NiRe<sub>2</sub>O<sub>8</sub>·4H<sub>2</sub>O [P-1] | r²SCAN+U+rVV10 | m<sub>h</sub>* (∥ b) 4.9 mₑ
Br5 Ca1 Cs2 Li1 [Cmc2<sub>1</sub>] | r²SCAN+rVV10 | hole effective mass along [100] 1.9 mₑ | hole eff. mass (c direction) 26 mₑ
O6 Sr1 Te1 Ti1 [P-31c] | r2SCAN | hole eff. mass (ab plane) 5.0 mₑ | hole eff. mass (c direction) 6.7 mₑ
MgCo2SbO6 [R3] | r²SCAN+U | hole eff. mass (ab plane) 3.8 mₑ | hole eff. mass (c direction) 2.9 mₑ
Ba2SrWO6 [R-3] | r2SCAN | hole eff. mass (ab plane) 4.6 mₑ | hole eff. mass (c direction) 5.2 mₑ
orthorhombic MgSiN2 [Pna21] | r2SCAN | hole eff. mass (c direction) 0.95 mₑ | m<sub>h</sub>* (∥ b) 2.0 mₑ | hole effective mass along [100] 3.2 mₑ
Bi1 Cl6 Sb1 [P1] | r²SCAN+rVV10 | hole effective mass at 15° from the a axis 1.0 mₑ | effective hole mass 14° away from the [01−1] direction 1.6 mₑ | hole effective mass m<sub>h</sub>* at 19° from the b* axis 5.3 mₑ
Ca1 Cd2 O6 Te1 [P2<sub>1</sub>/c] | r2SCAN | hole effective mass at 9° from the a axis 6.4 mₑ | m<sub>h</sub>* (∥ b) 8.1 mₑ | hole effective mass at 9° from the normal to the ab plane 10 mₑ
C<sub>2</sub>H<sub>2</sub>KN<sub>5</sub>O<sub>2</sub> [P2<sub>1</sub>/c] | r²SCAN+rVV10 | m<sub>h</sub>* (∥ b) 14 mₑ
Na<sub>3</sub>VO<sub>2</sub>(HIO<sub>6</sub>)·5H<sub>2</sub>O [P-1] | r²SCAN+rVV10 | effective hole mass 14° away from the [11−1] direction 23 mₑ
Dy2 K2 Np1 Se6 [C2/m] | r²SCAN+rVV10 | hole effective mass along [100] 2.7 mₑ | m<sub>h</sub>* (∥ b) 8.5 mₑ
C5H6AgN3O3 [#1] | r²SCAN+rVV10 | hole effective mass at 3° from the a axis 2.8 mₑ | effective hole mass along a direction 6 degrees from the crystallographic b axis 25 mₑ
CuAl2AsSe2 [I-4m2] | r2SCAN | hole eff. mass (ab plane) 0.76 mₑ | hole eff. mass (c direction) 1.3 mₑ
Ag1 S3 Ta1 [P2<sub>1</sub>/m] | r²SCAN+rVV10 | m<sub>h</sub>* (∥ b) 0.13 mₑ | effective hole mass 18° away from the [10−1] direction 2.0 mₑ | effective hole mass 7° away from the [101] direction 3.2 mₑ
KCuAsO4 [I-4] | r2SCAN | hole eff. mass (ab plane) 5.8 mₑ | hole eff. mass (c direction) 10 mₑ
Rb4 Se1 Te1 [P4/mmm] | r²SCAN+rVV10 | hole eff. mass (ab plane) 7.0 mₑ | hole eff. mass (c direction) 8.4 mₑ
C<sub>26</sub>H<sub>22</sub>Bi<sub>2</sub>Br<sub>6</sub>S<sub>4</sub> [P-1] | r²SCAN+rVV10 | effective hole mass 18° away from the [111] direction 3.0 mₑ | effective hole mass 28° away from the [10−1] direction 13 mₑ
CaMgF4 [C2/c] | r2SCAN | hole effective mass at 4° from the normal to the ab plane 5.2 mₑ | hole effective mass at 4° from the a axis 12 mₑ | m<sub>h</sub>* (∥ b) 18 mₑ
Fe2 N4 Sr3 [Pnna] | r2SCAN | m<sub>h</sub>* (∥ b) 1.7 mₑ | hole eff. mass (c direction) 2.8 mₑ | hole effective mass along [100] 3.2 mₑ
Li3PrAs2 [P-3m1] | r2SCAN | hole eff. mass (ab plane) 1.0 mₑ | hole eff. mass (c direction) 0.14 mₑ
Ru1 Sb1 Te1 [P2<sub>1</sub>] | r2SCAN | hole effective mass at 2° from the a axis 0.92 mₑ | m<sub>h</sub>* (∥ b) 1.1 mₑ | hole effective mass at 2° from the normal to the ab plane 3.5 mₑ
Ca1 Cu1 Se1 Te2 Y1 [Cmcm] | r²SCAN+rVV10 | hole eff. mass (c direction) 0.36 mₑ | m<sub>h</sub>* (∥ b) 0.78 mₑ | hole effective mass along [100] 0.80 mₑ
huebnerite manganese(II) tungstate | r²SCAN+U | hole effective mass at 18° from the normal to the ab plane 2.6 mₑ | hole effective mass at 18° from the a axis 5.6 mₑ | m<sub>h</sub>* (∥ b) 35 mₑ
F6 Li2 Na1 Rh1 [R3] | r2SCAN | hole eff. mass (ab plane) 37 mₑ | hole eff. mass (c direction) 18 mₑ
F1 Mo2 O7 Sm1 [P2/c] | r2SCAN | hole effective mass at 2° from the a axis 1.4 mₑ | hole effective mass at 2° from the normal to the ab plane 6.5 mₑ | m<sub>h</sub>* (∥ b) 19 mₑ
KMnCr2O8 [P-1] | r²SCAN+U | effective hole mass 6° away from the [1−10] direction 3.1 mₑ | hole effective mass at 6° from the normal to the ab plane 10 mₑ | effective hole mass 9° away from the [110] direction 23 mₑ
Ba3 S2 Se5 Th1 [Imm2] | r²SCAN+rVV10 | m<sub>h</sub>* (∥ b) 0.70 mₑ | hole effective mass along [100] 1.3 mₑ | hole eff. mass (c direction) 4.2 mₑ
PbCuCmSe<sub>3</sub> [Cmcm] | r²SCAN+rVV10 | m<sub>h</sub>* (∥ b) 1.2 mₑ | hole effective mass along [100] 1.4 mₑ | hole eff. mass (c direction) 3.5 mₑ
Cu1 In3 P2 Te2 [P-4m2] | r²SCAN+rVV10 | hole eff. mass (ab plane) 0.35 mₑ | hole eff. mass (c direction) 1.1 mₑ
Ag1 Br4 Ca1 Na1 [Imma] | r²SCAN+rVV10 | m<sub>h</sub>* (∥ b) 1.7 mₑ | hole eff. mass (c direction) 2.1 mₑ | hole effective mass along [100] 2.7 mₑ
Cd1 Li1 Rb1 Se2 [I-4m2] | r²SCAN+rVV10 | hole eff. mass (ab plane) 3.3 mₑ | hole eff. mass (c direction) 0.37 mₑ
Cd1 Cs1 Pr1 Te3 [Cmcm] | r²SCAN+rVV10 | hole effective mass along [100] 0.22 mₑ | hole eff. mass (c direction) 1.8 mₑ | m<sub>h</sub>* (∥ b) 1.8 mₑ